tetragonal BeCr4GaSi2 (space group I4/mcm) was studied in r2SCAN, where its highest magnetic moment on any atom equals 2.20 Bohr magnetons, its saturation magnetic polarisation Js equals 0.00 T, its abs(P(EF)) equals 0.0 % and its lowest energy among non-FM spin configurations, referenced to FM equals -110.2 meV per magnetic atom.